We ran HSE06 on r2SCAN geometries on a Zn atom (bonded to 5 O and 1 H; to 5 O without the defect; 1.82 Å from the defect) at interstitial H (charge -1; as H on metal; nearest metals Zn at 1.6 Å, Zn at 1.8 Å, Ga at 3.0 Å, Zn at 3.4 Å and Zn at 3.4 Å) in a-InGaZnO4 cooled at a rate of 3 × 10¹² K/s (remark: such values missed their lab check; a learned potential made the glass; usually not the lowest form at this charge; includes a lasting rearrangement of the glass) and found that its ⁶⁷Zn quadrupole coupling constant (C_Q) is 11.8 MHz. When a Zn atom (bonded to 4 O; 3.84 Å from the defect) at an O vacancy (charge +2; the missing O was bonded to 1 Ga and 2 Zn; nearest metals Zn at 2.0 Å, Ga at 2.0 Å, Zn at 2.5 Å, Zn at 3.2 Å and Ga at 3.2 Å) in amorphous ternary oxide containing gallium and zinc in a mole ratio of 1 to 5 is calculated with DFT-r2SCAN (remark: such values missed their lab check; a learned potential made the glass), the ⁶⁷Zn quadrupole coupling constant (C_Q) is -7.4 MHz and the EFG asymmetry parameter η is 0.17. We ran HSE06 on r2SCAN geometries on a Zn atom (neighbours O at 2.00, 2.03 and 2.03 Å; H at 1.60 Å; nearest metal Zn at 2.79 Å; 1.6 Å from the defect) at interstitial H (charge -1; as H on metal; nearest metals Zn at 1.6 Å, Zn at 1.8 Å, Zn at 2.8 Å, Zn at 3.2 Å and Ga at 3.3 Å) in amorphous ternary oxide containing gallium and zinc in a mole ratio of 1 to 2 (remark: such values missed their lab check; a learned potential made the glass; usually not the lowest form at this charge; includes a lasting rearrangement of the glass) and found that its ⁶⁷Zn quadrupole coupling constant (C_Q) is 26.5 MHz and its EFG asymmetry parameter η is 0.72. We ran HSE06 on r2SCAN geometries on a Zn atom (bonded to 4 O; 3.54 Å from the defect) at an O vacancy (charge +2; the missing O was bonded to 2 In, 1 Ga and 1 Zn; nearest metals In at 1.9 Å, Zn at 2.0 Å, Ga at 2.4 Å, In at 2.6 Å and Zn at 3.2 Å) in amorphous In-Ga-Zn-O (In:Ga:Zn = 1:1:4) (remark: such values missed their lab check; a learned potential made the glass) and found that its ⁶⁷Zn quadrupole coupling constant (C_Q) is -22.5 MHz. We ran DFT-r2SCAN on a Zn atom (bonded to 4 O; 3.75 Å from the defect) at interstitial H (charge -1; as H on metal; nearest metals Ga at 1.6 Å, Zn at 2.0 Å, In at 2.7 Å, Zn at 3.0 Å and Zn at 3.3 Å) in amorphous In-Ga-Zn-O (In:Ga:Zn = 4:2:3) (remark: such values missed their lab check; a learned potential made the glass; usually not the lowest form at this charge) and found that its ⁶⁷Zn quadrupole coupling constant (C_Q) is 22.3 MHz and its EFG asymmetry parameter η is 0.53. We ran DFT-r2SCAN on a Zn atom (bonded to 5 O; 2.66 Å from the defect) at an O vacancy holding two H (charge +2; as one H on metal and a hydroxyl; the missing O was bonded to 3 In and 1 Zn; nearest metals In at 1.9 Å, In at 2.3 Å, Zn at 2.6 Å, In at 2.8 Å and In at 3.4 Å) in amorphous In-Ga-Zn-O (In:Ga:Zn = 10:1:1) (remark: such values missed their lab check; a learned potential made the glass) and found that its ⁶⁷Zn quadrupole coupling constant (C_Q) is -18.0 MHz and its EFG asymmetry parameter η is 0.11. When a Zn atom (bonded to 4 O; to 5 O without the defect; 2.49 Å from the defect) at an O vacancy (charge 0; the missing O was bonded to 1 Ga and 3 Zn; nearest metals Zn at 2.1 Å, Zn at 2.1 Å, Zn at 2.5 Å, Ga at 2.6 Å and Ga at 3.1 Å) in amorphous In-Ga-Zn-O (In:Ga:Zn = 1:3:6) is calculated with HSE06 on r2SCAN geometries (remark: such values missed their lab check; a learned potential made the glass), the ⁶⁷Zn quadrupole coupling constant (C_Q) is 27.7 MHz. We ran LAK on r2SCAN geometries on a Zn atom (bonded to 5 O; 2.69 Å from the defect) at an O vacancy (charge 0; the missing O was bonded to 3 In and 1 Zn; nearest metals In at 1.9 Å, In at 2.0 Å, In at 2.4 Å, Zn at 2.7 Å and Ga at 3.6 Å) in amorphous In-Ga-Zn-O (In:Ga:Zn = 4:1:1) (remark: such values missed their lab check; a learned potential made the glass; it may ionize in a larger cell) and found that its ⁶⁷Zn quadrupole coupling constant (C_Q) is -25.1 MHz. We ran LAK on r2SCAN geometries on a Zn atom (bonded to 4 O; 3.26 Å from the defect) at an O vacancy holding one H (charge +1; as H on metal; the missing O was bonded to 1 In, 1 Ga and 1 Zn; nearest metals Ga at 1.6 Å, In at 2.1 Å, Zn at 2.4 Å, Zn at 3.2 Å and Zn at 3.3 Å) in amorphous In-Ga-Zn oxide (In:Ga:Zn = 1:1:2) (remark: such values missed their lab check; a learned potential made the glass) and found that its ⁶⁷Zn quadrupole coupling constant (C_Q) is -15.4 MHz. When a Zn atom (bonded to 4 O at 1.91 to 2.03 Å) (the higher in coupling of 2 such) in amorphous In-Ga-Zn-O (In:Ga:Zn = 3:1:1) (no defects, quench #1) is calculated with HSE06 on r2SCAN geometries (remark: such values missed their lab check; a learned potential made the glass; the sign means little, as η is near 1), the ⁶⁷Zn quadrupole coupling constant (C_Q) is -16.2 MHz. When a Zn atom (bonded to 5 O at 1.99 to 2.20 Å) in amorphous In-Ga-Zn-O (In:Ga:Zn = 2:1:3) (no defects, quench #2) is calculated with DFT-r2SCAN (remark: such values missed their lab check; a learned potential made the glass), the ⁶⁷Zn quadrupole coupling constant (C_Q) is 16.5 MHz and the EFG asymmetry parameter η is 0.87. When a Zn atom (bonded to 5 O at 1.94 to 2.44 Å) in amorphous In-Ga-Zn oxide (In:Ga:Zn = 1:2:1) (defect-free, quenched sample 1) is calculated with DFT-r2SCAN (remark: such values missed their lab check; a learned potential made the glass), the ⁶⁷Zn quadrupole coupling constant (C_Q) is 19.7 MHz and the EFG asymmetry parameter η is 0.10.